Formula & Symmetry & System & Method & Remark & Result \\
\hline
tetragonal AlIn2Zr & I4/mmm & - & PBEsol & - & average DOS within approximately ±0.2 eV of the Fermi level 0.344 states/eV per atom; mean carrier speed at the Fermi energy 6.291 10⁵ m/s; modulus of rigidity (Hill average) 65.31 GPa; aggregate Young's modulus Y (VRH) 159.3 GPa; elastic stiffness c11 163.2 GPa; elastic stiffness c12 82.60 GPa \\
tetragonal AgBaGe3 & I4mm & - & vdW-DF-C09 & - & average DOS within approximately ±0.2 eV of the Fermi level 0.227 states/eV per atom \\
orthorhombic Cl4GaO4Tl3 & Fmm2 & - & rVV10 & - & calculated band gap Eg 0.57 eV \\
MgHgTeSe & Cm & - & r2SCAN & - & volume 30.9 Å3/atom \\
tetragonal AgGa2Zr & P4/mmm & - & PBEsol & - & elastic stiffness c13 88.40 GPa; elastic stiffness c33 178.4 GPa; elastic stiffness c44 68.53 GPa; Drude plasma energy ħω_p averaged over directions 5.011 eV; Drude ħω_p (ab-plane component) 4.569 eV; c-axis Drude plasma frequency 5.796 eV \\
tetragonal MgMn2Sc3 & P4/mmm & in the MgSc3Ru2 lattice & r2SCAN & doubtful & lowest Γ-point phonon frequency excluding acoustic modes (imaginary reported as negative) 87.00 cm⁻¹ \\
tetragonal AuLa2LiO2Te2 & P-4m2 & - & MS-B86bl & - & directionally averaged hole effective mass (harmonic mean) 0.394 mₑ \\
monoclinic Ge4Mg2S2Se3Te & Cm & - & TM & doubtful: it includes the strain energy of another functional's geometry & ΔH_mix relative to Mg2Ge4S3Se3 (Cm) and Mg2Ge4Te3Se3 (Cm) 7.955 meV per atom \\
trigonal Br2ClNa3 & P-3m1 & - & PBEsol & - & static dielectric constant 6.3 \\
hexagonal C2GaPV4 & P-6m2 & - & r2SCAN & - & density 5.973 g/cm³; avg. NN distance rNN 2.159 Å; a-axis length 2.992 Å; c 11.78 Å; mean distance between the gallium site and the 12 closest atoms 2.844 Å \\
orthorhombic KLaO6Ti2 & Imm2 & - & MACE-MPA-0 (machine-learned potential) & - & lowest Γ-point phonon frequency excluding acoustic modes (imaginary reported as negative) -93.41 cm⁻¹ \\
tetragonal In3LaSc2 & P4/mmm & - & HSE06 & - & average DOS within approximately ±0.4 eV of the Fermi level 0.531 states/eV per atom \\